Calculated properties

According to LAK with a full core hole on r2SCAN geometries, an O atom (neighbours Zn at 1.92 Å (which has 4 O), Zn at 1.95 Å (4 O), Zn at 2.02 Å (4 O), In at 2.15 Å (6 O)) in amorphous In-Zn oxide (In:Zn = 1:3) (defect-free, quenched sample 6, 1 eV broadening, energy scale calibrated to ZnO's measured peak) (remark: such values missed their lab check; a learned potential made the glass) has an onset of the O K-edge absorption (where the cross-section reaches 0.25 Mb) of 531.96 eV, a centroid of the O K-edge absorption (over 528 to 548 eV) of 538.51 eV, a peak energy of the O K-edge absorption (1st of 3 peaks) of 534.9 eV, a peak energy of the O K-edge absorption (2nd of 3 peaks) of 537.7 eV and a peak energy of the O K-edge absorption (3rd of 3 peaks) of 543.6 eV.
According to r2SCAN with a full core hole, an O atom (neighbours Zn at 2.09 Å (which has 4 O), In at 2.11 Å (5 O), In at 2.16 Å (5 O), In at 2.21 Å (6 O)) in amorphous In-Zn oxide (In:Zn = 5:1) (defect-free, quenched sample 6, 1 eV broadening, energy scale calibrated to ZnO's measured peak) (remark: such values missed their lab check; a learned potential made the glass) has an onset of the O K-edge absorption (where the cross-section reaches 0.25 Mb) of 531.82 eV, a centroid of the O K-edge absorption (over 528 to 548 eV) of 538.06 eV, a peak energy of the O K-edge absorption (1st of 3 peaks) of 533.5 eV, a peak energy of the O K-edge absorption (2nd of 3 peaks) of 535.3 eV and a peak energy of the O K-edge absorption (3rd of 3 peaks) of 536.9 eV.
At the r2SCAN with half a core hole level, an O atom (neighbours Ga at 1.85 Å (which has 4 O), In at 2.21 Å (6 O), In at 2.21 Å (6 O), Ga at 2.22 Å (5 O)) in non-crystalline In–Ga–Zn oxide with [In]:[Ga]:[Zn] = 3:2:1 (melt-quench model no. 4, without defects, 1 eV smearing, energy calibration from the experimental ZnO peak position) (remark: such values missed their lab check; a learned potential made the glass) shows an onset of the O K-edge absorption (where the cross-section reaches 0.25 Mb) of 531.72 eV, a centroid of the O K-edge absorption (over 528 to 548 eV) of 538.92 eV, a peak energy of the O K-edge absorption (1st of 3 peaks) of 534.9 eV, a peak energy of the O K-edge absorption (2nd of 3 peaks) of 538.2 eV and a peak energy of the O K-edge absorption (3rd of 3 peaks) of 543.5 eV.
According to LAK with a full core hole on r2SCAN geometries, an O atom (neighbours Zn at 1.91 Å (which has 4 O), In at 2.07 Å (5 O), In at 2.15 Å (4 O); 3.46 Å from the defect) at an O vacancy (charge 0; the missing O was bonded to 3 In and 1 Zn; nearest metals In at 1.9 Å, In at 2.2 Å, Zn at 2.5 Å, In at 2.6 Å and Ga at 3.2 Å) in amorphous In-Ga-Zn oxide (In:Ga:Zn = 4:1:1) (1 eV broadening, energy scale calibrated to ZnO's measured peak) (remark: such values missed their lab check; a learned potential made the glass) has an onset of the O K-edge absorption (where the cross-section reaches 0.25 Mb) of 530.96 eV, a centroid of the O K-edge absorption (over 528 to 548 eV) of 538.18 eV, a peak energy of the O K-edge absorption (1st of 3 peaks) of 534.2 eV, a peak energy of the O K-edge absorption (2nd of 3 peaks) of 536.5 eV and a peak energy of the O K-edge absorption (3rd of 3 peaks) of 539.8 eV.
At the r2SCAN with a full core hole level, an O atom (of a hydroxyl; neighbours Ga at 1.89 Å (which has 4 O), Ga at 1.90 Å (4 O); H at 0.991 Å; 0.99 Å from the defect) at interstitial H (charge +1; as a hydroxyl; nearest metals Ga at 2.4 Å, Ga at 2.5 Å, Ga at 2.7 Å, Ga at 3.1 Å and Ga at 3.4 Å) in Ga-Zn-O in the amorphous phase (Ga:Zn at. ratio 5:1) (spectral broadening 1 eV, measured ZnO peak used as the energy calibration standard) (remark: such values missed their lab check; a learned potential made the glass; includes a lasting rearrangement of the glass) shows an onset of the O K-edge absorption (where the cross-section reaches 0.25 Mb) of 534.39 eV, a centroid of the O K-edge absorption (over 528 to 548 eV) of 539.67 eV, a peak energy of the O K-edge absorption (1st of 3 peaks) of 536.1 eV, a peak energy of the O K-edge absorption (2nd of 3 peaks) of 538.8 eV and a peak energy of the O K-edge absorption (3rd of 3 peaks) of 543.8 eV.
At the r2SCAN with half a core hole level, an O atom (neighbours Ga at 1.81 Å (which has 4 O), Ga at 1.82 Å (4 O)) in amorphous In-Ga-Zn oxide (In:Ga:Zn = 1:3:2) (defect-free, quenched sample 5, 1 eV broadening, energy scale calibrated to ZnO's measured peak) (remark: such values missed their lab check; a learned potential made the glass) shows an onset of the O K-edge absorption (where the cross-section reaches 0.25 Mb) of 531.75 eV, a centroid of the O K-edge absorption (over 528 to 548 eV) of 538.66 eV, a peak energy of the O K-edge absorption (1st of 3 peaks) of 535.8 eV, a peak energy of the O K-edge absorption (2nd of 3 peaks) of 542.0 eV and a peak energy of the O K-edge absorption (3rd of 3 peaks) of 545.2 eV.
At the r2SCAN with half a core hole level, an O atom (neighbours Ga at 1.89 Å (which has 4 O), Zn at 2.00 Å (4 O), Ga at 2.03 Å (5 O), In at 2.24 Å (6 O)) in non-crystalline In–Ga–Zn oxide with [In]:[Ga]:[Zn] = 2:2:1 (melt-quench model no. 7, without defects, 1 eV smearing, energy calibration from the experimental ZnO peak position) (remark: such values missed their lab check; a learned potential made the glass) shows an onset of the O K-edge absorption (where the cross-section reaches 0.25 Mb) of 532.72 eV, a centroid of the O K-edge absorption (over 528 to 548 eV) of 538.90 eV, a peak energy of the O K-edge absorption (1st of 3 peaks) of 536.0 eV, a peak energy of the O K-edge absorption (2nd of 3 peaks) of 538.4 eV and a peak energy of the O K-edge absorption (3rd of 3 peaks) of 542.5 eV.
At the LAK with a full core hole on r2SCAN geometries level, an O atom (neighbours Zn at 1.89 Å (which has 4 O), In at 2.06 Å (6 O), In at 2.09 Å (6 O)) in In-Zn-O in the amorphous phase (In:Zn at. ratio 1:2) (melt-quench model no. 5, without defects, 1 eV smearing, energy calibration from the experimental ZnO peak position) (remark: such values missed their lab check; a learned potential made the glass) shows an onset of the O K-edge absorption (where the cross-section reaches 0.25 Mb) of 531.36 eV, a centroid of the O K-edge absorption (over 528 to 548 eV) of 538.69 eV, a peak energy of the O K-edge absorption (1st of 3 peaks) of 532.9 eV, a peak energy of the O K-edge absorption (2nd of 3 peaks) of 537.7 eV and a peak energy of the O K-edge absorption (3rd of 3 peaks) of 545.6 eV.
At the LAK with a full core hole on r2SCAN geometries level, an O atom (neighbours Ga at 1.82 Å (which has 4 O), Zn at 1.89 Å (4 O), Zn at 1.90 Å (5 O)) in low-density a-InGaZnO4 (ρ = 5.53 g/cm³) (melt-quench model no. 6, without defects, 1 eV smearing, energy calibration from the experimental ZnO peak position) (remark: such values missed their lab check; a learned potential made the glass) shows an onset of the O K-edge absorption (where the cross-section reaches 0.25 Mb) of 532.42 eV, a centroid of the O K-edge absorption (over 528 to 548 eV) of 538.71 eV, a peak energy of the O K-edge absorption (1st of 3 peaks) of 535.2 eV, a peak energy of the O K-edge absorption (2nd of 3 peaks) of 537.2 eV and a peak energy of the O K-edge absorption (3rd of 3 peaks) of 543.6 eV.
According to r2SCAN with a full core hole, an O atom (of a hydroxyl; neighbours Zn at 2.02 Å (which has 4 O), Zn at 2.09 Å (4 O), In at 2.33 Å (6 O); H at 0.967 Å; 0.97 Å from the defect) at interstitial H (charge +1; as a hydroxyl; nearest metals Zn at 2.4 Å, Zn at 2.5 Å, Zn at 2.5 Å, In at 2.8 Å and Zn at 2.9 Å) in amorphous In-Zn oxide (In:Zn = 2:1) (1 eV broadening, energy scale calibrated to ZnO's measured peak) (remark: such values missed their lab check; a learned potential made the glass) has an onset of the O K-edge absorption (where the cross-section reaches 0.25 Mb) of 532.83 eV, a centroid of the O K-edge absorption (over 528 to 548 eV) of 539.10 eV, a peak energy of the O K-edge absorption (1st of 2 peaks) of 537.0 eV and a peak energy of the O K-edge absorption (2nd of 2 peaks) of 538.8 eV.
At the LAK with a full core hole on r2SCAN geometries level, an O atom (neighbours Ga at 1.81 Å (which has 4 O), Zn at 1.95 Å (4 O), In at 2.04 Å (5 O)) in non-crystalline In–Ga–Zn oxide with [In]:[Ga]:[Zn] = 2:1:1 (melt-quench model no. 5, without defects, 1 eV smearing, energy calibration from the experimental ZnO peak position) (remark: such values missed their lab check; a learned potential made the glass) shows an onset of the O K-edge absorption (where the cross-section reaches 0.25 Mb) of 531.54 eV, a centroid of the O K-edge absorption (over 528 to 548 eV) of 538.74 eV, a peak energy of the O K-edge absorption (1st of 4 peaks) of 534.1 eV, a peak energy of the O K-edge absorption (2nd of 4 peaks) of 536.0 eV, a peak energy of the O K-edge absorption (3rd of 4 peaks) of 539.0 eV and a peak energy of the O K-edge absorption (4th of 4 peaks) of 542.4 eV.
According to r2SCAN with a full core hole, an O atom (neighbours Ga at 1.83 Å (which has 4 O), In at 2.11 Å (6 O), In at 2.19 Å (6 O)) in non-crystalline In–Ga–Zn oxide with [In]:[Ga]:[Zn] = 2:3:1 (melt-quench model no. 3, without defects, 1 eV smearing, energy calibration from the experimental ZnO peak position) (remark: such values missed their lab check; a learned potential made the glass) has an onset of the O K-edge absorption (where the cross-section reaches 0.25 Mb) of 531.82 eV, a centroid of the O K-edge absorption (over 528 to 548 eV) of 538.56 eV, a peak energy of the O K-edge absorption (1st of 3 peaks) of 533.6 eV, a peak energy of the O K-edge absorption (2nd of 3 peaks) of 538.4 eV and a peak energy of the O K-edge absorption (3rd of 3 peaks) of 543.2 eV.
At the r2SCAN with a full core hole level, an O atom (of a hydroxyl; neighbours Ga at 1.87 Å (which has 4 O), Ga at 2.15 Å (5 O), In at 2.34 Å (6 O); H at 0.995 Å; 1.0 Å from the defect) at interstitial H (charge +1; as a hydroxyl; nearest metals Ga at 2.2 Å, Zn at 2.4 Å, Ga at 2.7 Å, In at 2.8 Å and In at 2.9 Å) in amorphous In-Ga-Zn oxide (In:Ga:Zn = 1:4:1) (1 eV broadening, energy scale calibrated to ZnO's measured peak) (remark: such values missed their lab check; a learned potential made the glass) shows an onset of the O K-edge absorption (where the cross-section reaches 0.25 Mb) of 534.13 eV, a centroid of the O K-edge absorption (over 528 to 548 eV) of 539.73 eV, a peak energy of the O K-edge absorption (1st of 4 peaks) of 536.3 eV, a peak energy of the O K-edge absorption (2nd of 4 peaks) of 538.9 eV, a peak energy of the O K-edge absorption (3rd of 4 peaks) of 541.1 eV and a peak energy of the O K-edge absorption (4th of 4 peaks) of 544.7 eV.
According to LAK with a full core hole on r2SCAN geometries, an O atom (neighbours Ga at 1.88 Å (which has 4 O), Ga at 1.96 Å (5 O), Ga at 2.03 Å (5 O), In at 2.33 Å (6 O)) in In-Ga-O in the amorphous phase (In:Ga at. ratio 1:2) (melt-quench model no. 3, without defects, 1 eV smearing, energy calibration from the experimental ZnO peak position) (remark: such values missed their lab check; a learned potential made the glass) has an onset of the O K-edge absorption (where the cross-section reaches 0.25 Mb) of 533.23 eV, a centroid of the O K-edge absorption (over 528 to 548 eV) of 538.90 eV, a peak energy of the O K-edge absorption (1st of 3 peaks) of 534.7 eV, a peak energy of the O K-edge absorption (2nd of 3 peaks) of 538.5 eV and a peak energy of the O K-edge absorption (3rd of 3 peaks) of 545.4 eV.
According to LAK with a full core hole on r2SCAN geometries, an O atom (neighbours Zn at 1.96 Å (which has 5 O), Zn at 2.06 Å (4 O), In at 2.17 Å (5 O), In at 2.31 Å (5 O)) in non-crystalline In–Ga–Zn oxide with [In]:[Ga]:[Zn] = 2:1:3 (melt-quench model no. 7, without defects, 1 eV smearing, energy calibration from the experimental ZnO peak position) (remark: such values missed their lab check; a learned potential made the glass) has an onset of the O K-edge absorption (where the cross-section reaches 0.25 Mb) of 531.70 eV, a centroid of the O K-edge absorption (over 528 to 548 eV) of 538.11 eV, a peak energy of the O K-edge absorption (1st of 3 peaks) of 533.1 eV, a peak energy of the O K-edge absorption (2nd of 3 peaks) of 535.1 eV and a peak energy of the O K-edge absorption (3rd of 3 peaks) of 541.4 eV.
According to LAK with a full core hole on r2SCAN geometries, an O atom (of a hydroxyl; neighbours Ga at 1.87 Å (which has 4 O), Ga at 1.99 Å (5 O); H at 0.969 Å; 0.97 Å from the defect) at interstitial H (charge +1; as a hydroxyl; nearest metals Ga at 2.4 Å, Ga at 2.5 Å, Ga at 2.6 Å, Ga at 3.0 Å and Ga at 3.4 Å) in In-Ga-O in the amorphous phase (In:Ga at. ratio 1:5) (spectral broadening 1 eV, measured ZnO peak used as the energy calibration standard) (remark: such values missed their lab check; a learned potential made the glass) has an onset of the O K-edge absorption (where the cross-section reaches 0.25 Mb) of 534.15 eV, a centroid of the O K-edge absorption (over 528 to 548 eV) of 539.75 eV, a peak energy of the O K-edge absorption (1st of 2 peaks) of 536.1 eV and a peak energy of the O K-edge absorption (2nd of 2 peaks) of 540.7 eV.
At the r2SCAN with half a core hole level, a hydroxyl's O at interstitial H (charge +1) in In-Ga-O in the amorphous phase (In:Ga at. ratio 3:1) (remark: such values missed their lab check; a learned potential made the glass; some sites aren't minima in HSE06; some sites include a lasting rearrangement of the glass) shows an onset of the O K-edge absorption (where the cross-section reaches 0.25 Mb, with 1 eV broadening, calibrated to ZnO's measured peak, mean over 33 sites) of 533.38 eV, an onset of the O K-edge absorption (where the cross-section reaches 0.25 Mb, with 1 eV broadening, calibrated to ZnO's measured peak, lowest of 33 sites) of 532.54 eV, an onset of the O K-edge absorption (where the cross-section reaches 0.25 Mb, with 1 eV broadening, calibrated to ZnO's measured peak, highest of 33 sites) of 534.58 eV, a scatter (1σ) of the onset of the O K-edge absorption (over 33 sites) of 0.45 eV, an onset of the O K-edge absorption (where the cross-section reaches 0.25 Mb, with 1 eV broadening, calibrated to ZnO's measured peak, mean over the 9 sites where it's bonded to 2 In and 1 Ga) of 533.61 eV and an onset of the O K-edge absorption (where the cross-section reaches 0.25 Mb, with 1 eV broadening, calibrated to ZnO's measured peak, mean over the 17 sites where it's bonded to 3 In) of 533.18 eV.
At the r2SCAN with half a core hole level, an O atom (neighbours Zn at 1.93 Å (which has 4 O), Zn at 1.99 Å (4 O), Zn at 2.00 Å (4 O), Zn at 2.05 Å (4 O)) in non-crystalline In–Ga–Zn oxide with [In]:[Ga]:[Zn] = 1:1:4 (melt-quench model no. 6, without defects, 1 eV smearing, energy calibration from the experimental ZnO peak position) (remark: such values missed their lab check; a learned potential made the glass) shows an onset of the O K-edge absorption (where the cross-section reaches 0.25 Mb) of 532.22 eV, a centroid of the O K-edge absorption (over 528 to 548 eV) of 538.80 eV, a peak energy of the O K-edge absorption (1st of 2 peaks) of 536.5 eV and a peak energy of the O K-edge absorption (2nd of 2 peaks) of 542.3 eV.
At the LAK with a full core hole on r2SCAN geometries level, a hydroxyl's O at interstitial H (charge +1) in In-Ga-O in the amorphous phase (In:Ga at. ratio 2:1) (remark: such values missed their lab check; a learned potential made the glass; some sites include a lasting rearrangement of the glass) shows an onset of the O K-edge absorption (where the cross-section reaches 0.25 Mb, with 1 eV broadening, calibrated to ZnO's measured peak, mean over 33 sites) of 533.49 eV, an onset of the O K-edge absorption (where the cross-section reaches 0.25 Mb, with 1 eV broadening, calibrated to ZnO's measured peak, lowest of 33 sites) of 532.62 eV, an onset of the O K-edge absorption (where the cross-section reaches 0.25 Mb, with 1 eV broadening, calibrated to ZnO's measured peak, highest of 33 sites) of 534.48 eV, a scatter (1σ) of the onset of the O K-edge absorption (over 33 sites) of 0.43 eV, an onset of the O K-edge absorption (where the cross-section reaches 0.25 Mb, with 1 eV broadening, calibrated to ZnO's measured peak, mean over the 7 sites where it's bonded to 2 In) of 532.99 eV and an onset of the O K-edge absorption (where the cross-section reaches 0.25 Mb, with 1 eV broadening, calibrated to ZnO's measured peak, mean over the 4 sites where it's bonded to 2 In and 1 Ga) of 533.50 eV.
At the LAK with a full core hole on r2SCAN geometries level, an O atom (neighbours Ga at 1.82 Å (which has 4 O), Zn at 1.97 Å (4 O), In at 2.05 Å (5 O)) in non-crystalline In–Ga–Zn oxide with [In]:[Ga]:[Zn] = 1:2:1 (melt-quench model no. 6, without defects, 1 eV smearing, energy calibration from the experimental ZnO peak position) (remark: such values missed their lab check; a learned potential made the glass) shows an onset of the O K-edge absorption (where the cross-section reaches 0.25 Mb) of 531.63 eV, a centroid of the O K-edge absorption (over 528 to 548 eV) of 538.51 eV, a peak energy of the O K-edge absorption (1st of 2 peaks) of 534.4 eV and a peak energy of the O K-edge absorption (2nd of 2 peaks) of 540.2 eV.
According to r2SCAN with a full core hole, an O atom (neighbours Zn at 1.93 Å (which has 4 O), Ga at 2.00 Å (5 O), Zn at 2.01 Å (4 O), Zn at 2.04 Å (5 O)) in amorphous Ga-Zn oxide (Ga:Zn = 1:2) (defect-free, quenched sample 5, 1 eV broadening, energy scale calibrated to ZnO's measured peak) (remark: such values missed their lab check; a learned potential made the glass) has an onset of the O K-edge absorption (where the cross-section reaches 0.25 Mb) of 532.01 eV, a centroid of the O K-edge absorption (over 528 to 548 eV) of 538.87 eV, a peak energy of the O K-edge absorption (1st of 3 peaks) of 535.0 eV, a peak energy of the O K-edge absorption (2nd of 3 peaks) of 538.4 eV and a peak energy of the O K-edge absorption (3rd of 3 peaks) of 541.0 eV.
According to r2SCAN with a full core hole, an O atom (neighbours Ga at 1.84 Å (which has 3 O), Zn at 1.86 Å (3 O), Zn at 1.93 Å (4 O); 2.34 Å from the defect) at an O vacancy (charge 0; the missing O was bonded to 2 Ga and 1 Zn; nearest metals Ga at 1.5 Å, Ga at 1.6 Å, Zn at 2.4 Å, Zn at 3.1 Å and Ga at 3.2 Å) in Ga-Zn-O in the amorphous phase (Ga:Zn at. ratio 2:1) (spectral broadening 1 eV, measured ZnO peak used as the energy calibration standard) (remark: such values missed their lab check; a learned potential made the glass) has an onset of the O K-edge absorption (where the cross-section reaches 0.25 Mb) of 531.79 eV, a centroid of the O K-edge absorption (over 528 to 548 eV) of 538.81 eV, a peak energy of the O K-edge absorption (1st of 4 peaks) of 534.0 eV, a peak energy of the O K-edge absorption (2nd of 4 peaks) of 535.5 eV, a peak energy of the O K-edge absorption (3rd of 4 peaks) of 536.8 eV and a peak energy of the O K-edge absorption (4th of 4 peaks) of 541.4 eV.
According to r2SCAN with half a core hole, an O atom (neighbours Zn at 1.94 Å (which has 4 O), Zn at 2.04 Å (4 O), In at 2.17 Å (6 O), In at 2.45 Å (4 O); 3.85 Å from the defect) at an O vacancy (charge 0; the missing O was bonded to 1 In and 2 Zn; nearest metals Zn at 1.7 Å, In at 1.8 Å, Zn at 2.3 Å, Zn at 3.4 Å and Zn at 3.5 Å) in In-Zn-O in the amorphous phase (In:Zn at. ratio 1:1) (spectral broadening 1 eV, measured ZnO peak used as the energy calibration standard) (remark: such values missed their lab check; a learned potential made the glass; the structure isn't a minimum in HSE06) has an onset of the O K-edge absorption (where the cross-section reaches 0.25 Mb) of 531.32 eV, a centroid of the O K-edge absorption (over 528 to 548 eV) of 538.31 eV, a peak energy of the O K-edge absorption (1st of 3 peaks) of 534.5 eV, a peak energy of the O K-edge absorption (2nd of 3 peaks) of 537.7 eV and a peak energy of the O K-edge absorption (3rd of 3 peaks) of 546.1 eV.
At the r2SCAN with half a core hole level, an O atom (neighbours Ga at 1.83 Å (which has 4 O), Ga at 1.87 Å (4 O), Ga at 2.18 Å (6 O); 2.01 Å from the defect) at an O vacancy (charge +2; the missing O was bonded to 2 Ga and 1 Zn; nearest metals Zn at 1.6 Å, Ga at 2.2 Å, Ga at 2.6 Å, Zn at 3.2 Å and Ga at 3.3 Å) in Ga-Zn-O in the amorphous phase (Ga:Zn at. ratio 1:1) (spectral broadening 1 eV, measured ZnO peak used as the energy calibration standard) (remark: such values missed their lab check; a learned potential made the glass; includes a lasting rearrangement of the glass) shows an onset of the O K-edge absorption (where the cross-section reaches 0.25 Mb) of 532.27 eV, a centroid of the O K-edge absorption (over 528 to 548 eV) of 538.89 eV, a peak energy of the O K-edge absorption (1st of 2 peaks) of 535.8 eV and a peak energy of the O K-edge absorption (2nd of 2 peaks) of 538.9 eV.
According to r2SCAN with a full core hole, an O atom (neighbours Zn at 1.92 Å (which has 4 O), Zn at 1.96 Å (4 O), Zn at 2.04 Å (5 O), Zn at 2.07 Å (4 O)) in amorphous Ga-Zn oxide (Ga:Zn = 1:5) (defect-free, quenched sample 3, 1 eV broadening, energy scale calibrated to ZnO's measured peak) (remark: such values missed their lab check; a learned potential made the glass) has an onset of the O K-edge absorption (where the cross-section reaches 0.25 Mb) of 532.03 eV, a centroid of the O K-edge absorption (over 528 to 548 eV) of 538.52 eV, a peak energy of the O K-edge absorption (1st of 2 peaks) of 535.4 eV and a peak energy of the O K-edge absorption (2nd of 2 peaks) of 545.4 eV.
At the r2SCAN with a full core hole level, an O atom (neighbours In at 2.11 Å (which has 5 O), In at 2.19 Å (6 O), In at 2.31 Å (6 O), In at 2.34 Å (6 O), In at 2.62 Å (6 O); 2.44 Å from the defect) at an O vacancy (charge +2; the missing O was bonded to 3 In; nearest metals In at 2.2 Å, In at 2.3 Å, In at 2.4 Å, In at 3.1 Å and In at 3.2 Å) in non-crystalline In2O3 (spectral broadening 1 eV, measured ZnO peak used as the energy calibration standard) (remark: such values missed their lab check; a learned potential made the glass) shows an onset of the O K-edge absorption (where the cross-section reaches 0.25 Mb) of 531.63 eV, a centroid of the O K-edge absorption (over 528 to 548 eV) of 537.99 eV, a peak energy of the O K-edge absorption (1st of 2 peaks) of 533.6 eV and a peak energy of the O K-edge absorption (2nd of 2 peaks) of 538.6 eV.